First-principles data

Ta<sub>2</sub>ScSr<sub>3</sub>O<sub>9</sub> (P-3m1) by r2SCAN meta-GGA → real part of the relative permittivity at 633 nm 2.0, imaginary part of the dielectric function at 633 nm 0.56
Pd<sub>2</sub>IrZr<sub>3</sub> (Cmmm) by r2SCAN meta-GGA → real part of the relative permittivity at 633 nm -6.7, imaginary part of the dielectric function at 633 nm 13